* carbon (Fd-3m), Br<sub>C</sub>, q = +1: r²SCAN Br self-force constant along the softest principal axis 30.1 eV/Å², Br self-force constant in the principal direction of intermediate stiffness 39.2 eV/Å², on-site force constant of Br along the stiffest direction 39.2 eV/Å²
* zinc-blende Ge<sub>0.5</sub>Si<sub>0.5</sub> (F-43m), Br<sub>Ge</sub>, ordered structure, +1 charge state: PBEsol (remark: rough, as its electronic state depends on the k-points) Br self-force constant along the softest principal axis 1.4 eV/Å², Br self-force constant in the principal direction of intermediate stiffness 1.4 eV/Å², on-site force constant of Br along the stiffest direction 2.0 eV/Å²